Calculated properties

At the r²SCAN solubility by mass action in a pair-diffusion simulation level, 48 nm of Si with 7×10²⁰ cm⁻³ P on 1×10¹⁷ cm⁻³ In, after 0.001 s at 1250 °C shows a surface active concentration C$_{act}$ of 33.4 10¹⁹ cm⁻³.
According to r2SCAN, Rh$_6$B$_6$H (space group P$\bar{6}$2m) (no spin) has an enthalpy of formation of -0.24 eV per atom.